a-In-Zn-O (cation ratio In:Zn = 5:1), In atom (with a share of the trapped electrons; neighbours O at 2.11, 2.17, 2.24, 2.26 and 2.34 Å; nearest metal In at 2.91 Å; 2.42 Å from the defect) at an O vacancy holding one H (charge -1; as H on metal; the missing O was bonded to 4 In; nearest metals In at 2.0 Å, In at 2.2 Å, In at 2.3 Å, In at 2.4 Å and Zn at 3.3 Å) by r2SCAN ΔSCF (remark: not checked against measurements; a learned potential made the glass; it may ionize in a larger cell; metals trap two of the electrons, and in HSE06 such forms are almost never as stable as charge +1; without the cell's charged background, about 0.2 eV higher per unit of positive charge) => core-electron binding energy shift ΔCEBE of In 3d from the In mean in the defect-free film -0.44 eV
NbAl3 (I4/mmm), neutral Al vacancy, rich limits set by the pure elements or spontaneous vacancies, ignoring other compounds by r2SCAN meta-GGA (remark: not checked against measurements) => defect formation energy (Nb-rich) 1.78 eV, defect formation energy (Al-rich) 2.42 eV
gas-phase dissociative electron attachment e⁻ + CoCp(C2Me2) → Co(C2Me2) + Cp⁻, C2Me2: 2-butyne by ωB97M-V//ωB97X-D3(BJ) (remark: not checked against measurements; a ground state's spin is unsure) => thermodynamic threshold (T = 0 K) 2.36 eV
a-Ga-Zn-O (cation ratio Ga:Zn = 1:5), Zn atom (neighbours O at 1.87, 2.00 and 2.31 Å; H at 1.54 Å; nearest metal Ga at 2.82 Å; 1.54 Å from the defect) at interstitial H (charge -1; as H on metal; nearest metals Zn at 1.5 Å, Zn at 2.0 Å, Zn at 2.7 Å, Zn at 2.8 Å and Zn at 3.0 Å) by r2SCAN meta-GGA (remark: not checked against measurements; a learned potential made the glass; usually not the lowest form at this charge; without the cell's charged background, about 0.2 eV higher per unit of positive charge; with the core hole its sign may differ) => initial-state Zn 1s core-level shift (CLS) from the mean Zn binding energy in the defect-free film 0.54 eV, ΔEB(Zn 1s, initial state) with respect to the same site in the defect-free cell -0.14 eV
hydroxylated bixbyite In₂O₃(111) with 3.4 bridging OH/nm², reaction O-H* + Ga(NMe2)3 → O-Ga(NMe2)2* + HNMe2 (first ligand exchange), surface supercell of 1.78 nm² by r2SCAN+rVV10 (remark: not checked against measurements; a more strongly bound state lies off this path) => E_ads before reaction (negative = bound) -2.83 eV
ordered Hf₀.₅Zr₀.₅O₂ (Pc), (Y(Hf)–Al(Zr)) defect complex, polar orthorhombic phase, Hf and Zr in alternate (001) planes, charge -1, spin 1/2, about C1 symmetry, nucleus: Zr with 7 O at 2.02 to 2.40 Å, 2.4 Å from the atom with the most spin by HSE06 hybrid DFT (remark: this charge is never the stable one; the isotropic part is numerically unsure by about 3 MHz; the isotropic part lacks core polarization) => ⁹¹Zr Fermi contact term A_iso 6.91 MHz
reaction Ru(C6H6)(chd)* → Ru(cyclo[CCHCHCHCHCH])(chd)* + H* on Ru(10-15) precovered with 5.9 O per nm², 1.69 nm² cell, chd: 1,3-cyclohexadiene by harmonic transition-state theory on rev-vdW-DF2 (remark: this method missed its lab check on clean surfaces' barriers; the layer rearranges into a higher form than its reference, and a lower one may exist; an adsorbate's ring lies on the surface, and has nearly left its metal; the search may have missed a lower arrangement of the layer; may be too fast, as any rise to the separated fragments isn't counted) => log10 of the forward rate constant in s⁻¹ at 200 °C 8.6, log10 of the forward rate constant in s⁻¹ at 300 °C 9.4, log10 of the forward rate constant in s⁻¹ at 400 °C 10.0
a layer of atomic H on the ferromagnetic Co(0001) surface, 14.7 H atoms/nm² by r2SCAN+rVV10 on rescaled rev-vdW-DF2 geometries (remark: the same calculation in rev-vdW-DF2 missed its lab check on pure metals) => average H binding energy per atom relative to gas-phase ½ H₂, negative when exothermic -0.51 eV
a-Ga-Zn-O (cation ratio Ga:Zn = 5:1), O atom (bonded to 3 Ga; 3.08 Å from the defect) at an O vacancy (charge 0; the missing O was bonded to 3 Ga; nearest metals Ga at 1.2 Å, Ga at 1.7 Å, Ga at 2.6 Å, Ga at 3.1 Å and Ga at 3.1 Å) by HSE06 on r2SCAN geometries (remark: such values missed their lab check; a learned potential made the glass; includes a lasting rearrangement of the glass) => ¹⁷O C_Q 6.00 MHz
the gas-phase ligand exchange MoF5 + SiH2I2 → MoF4I + SiH2FI by transition-state theory with Eckart tunneling on ωB97M-V//ωB97X-D3(BJ) (remark: not checked against measurements) => decadic logarithm of the fraction of reactive collisions in the infinite-pressure limit at 100 °C -7.9, decadic logarithm of the fraction of reactive collisions in the infinite-pressure limit at 200 °C -7.5, decadic logarithm of the fraction of reactive collisions in the infinite-pressure limit at 300 °C -7.2, decadic logarithm of the fraction of reactive collisions in the infinite-pressure limit at 400 °C -7.0
Mg monomer on bare ZrN(100) by transition-state theory on RPBE with r2SCAN+rVV10's prefactor (remark: the same calculation in r2SCAN+rVV10 missed its lab check on barriers; the program warned about an electronic state) => per-path rate constant for hopping in the lowest-barrier direction at 25 °C 2e+07 s⁻¹, per-path rate constant for hopping in the lowest-barrier direction at 100 °C 2.7e+08 s⁻¹, per-path rate constant for hopping in the lowest-barrier direction at 250 °C 5.2e+09 s⁻¹, per-path rate constant for hopping in the lowest-barrier direction at 400 °C 2.7e+10 s⁻¹
HNMe2 adsorbed on chlorinated α-Al2O3(0001), with 5.1 terminal Cl and 5.1 bridging OH per nm², intact molecule, surface coverage 0.73 nm^-2 by r2SCAN+rVV10 (remark: not checked against measurements; distant slab atoms move, so it may depend on the cell's size; at best metastable, as a reacted form is lower in r2SCAN+rVV10) => Ead (negative values indicate attraction to the surface) -1.10 eV
edge-site SiH(OH)-Si bond of a Si10 cluster model of H-terminated Si(100), oxidized in water by a H₂O₂ + HCl mixture, 3 more explicit waters, c(etchant) = 1 mol/L, etchant preassembled, oxidation in multiple steps by r2SCAN-D4/SMD//B3LYP-D4 (remark: this method missed its lab check) => Gibbs energy of activation at 25 °C taken as the largest increase from the reactants or any preceding minimum 74.5 kJ/mol, base-10 logarithm of the per-bond Eyring rate in s⁻¹ at 25 °C and a pre-associated etchant concentration of 1 mol L⁻¹ -0.3
gaseous AlH2I, name: dihydridoiodoaluminium by binary-encounter-Bethe (BEB) theory on G0W0 levels//ωB97X-D3(BJ) (remark: not checked against measurements) => electron energy at the peak of the ionisation cross section 52 eV
adsorbate-free Al(111) surface, ordered monolayer of the alcohol C12H26O (R-OH → RO* + ½ H2, R = dodecyl), 3.63 molecules/nm², 1 per cell by optB88-vdW on rev-vdW-DF2 geometries (remark: this kind of calculation missed its lab check; such changes were mostly too negative; noisy by about 0.05 eV; a thicker slab binds a little more weakly) => work function change upon coating -1.36 eV
reconstructed bare m-HfO₂ (001), with O swapped for 2 F at 2.8 nm⁻², recoil ejection of HfF2 from the surface, Hf at z_top − 1.21 Å (z_top = highest atom), HfF₂ kicked as one unit along the outward normal with its shared ligands, bonded to the surface via 4 Hf-O and 2 F-Hf, A = 1.06 nm², T = 0 K, 21.6 eV recoil, single trajectory, fragment = kicked atoms + ligands that went with them − any that came off by r2SCAN molecular dynamics => sphere-projected magnetic moment of the leaving fragment at 113.37 fs 0.00 μ_B, sphere-projected magnetic moment of the leaving fragment at 140.59 fs 0.00 μ_B, sphere-projected magnetic moment of the leaving fragment at 169.65 fs 0.00 μ_B, sphere-projected magnetic moment of the leaving fragment at 201.2 fs 0.00 μ_B